DFT results

DFT (PBEsol) run on Al7N2P3As2 (Cm) finished: mean distance from the Al site to its first shell of neighbours = 2.230 Å
DFT (PBEsol) run on Ge1 Pb1 (P3m1) finished: density of states within about 0.2 eV of the Fermi level = 0.356 states/eV per atom
AM05 run on vacancy-ordered double perovskite Rb₂SnCl₆, -1.5% uniaxial strain along [110] finished: electron effective mass = 0.55 m_e
PBE+U run on GdEu2VC7 (Cmcm) finished: volume = 14.1 Å³/atom
DFT (PBEsol) run on ZrTaC2 (P4/mmm), +6.75% shear strain between [001] and [110] finished: lowest optical phonon at the zone centre (negative if imaginary) = 180.8 cm⁻¹
DFT (PBE) run on O4 Ti1 V1 (Cmmm), +0.75% biaxial strain in the (100) plane finished: lattice constant a = 6.500 Å, lattice constant b = 6.627 Å, lattice constant c = 2.928 Å, density = 4.287 g/cm³, mean distance to the nearest neighbour = 1.944 Å, shortest distance from O to its first shell of neighbours = 1.940 Å
DFT (PBE) run on N2 O1 Si2 (Cmc2₁), -0.5% biaxial strain in the (001) plane finished: electron effective mass = 0.45 m_e
PW91 run on ordered Ga₀.₂₅Al₀.₇₅Te (I4̄2m) (remark: doubtful: it includes the strain energy of another functional's geometry) finished: formation energy = -0.12 eV/atom
DFT (PBE) run on zinc blende ScN finished: shear modulus (Hill average) = 45.06 GPa, Young's modulus (Hill average) = 122.1 GPa, elastic constant C11 = 171.8 GPa, elastic constant C12 = 125.1 GPa, elastic constant C44 = 69.80 GPa
PET-OMat-S (machine-learned potential) run on CoCu (C2/m), +1.6% uniaxial strain along [100], other dimensions held finished: energy relative to the unstrained cell = 2.363 meV/atom, uniaxial stress, positive in tension = 4.043 GPa
rev-vdW-DF2 run on Ge1 O8 Pb7 (Cm), -2% biaxial strain in the (001) plane finished: longest distance from Ge to its first shell of neighbours = 1.960 Å, strain normal to the (001) plane = 1.882 %
DFT (PBE) run on LiPtCd2 (Fm-3m), on the lattice of LiPtIn2 (remark: without LO-TO splitting) finished: highest zone-center phonon = 280 cm-1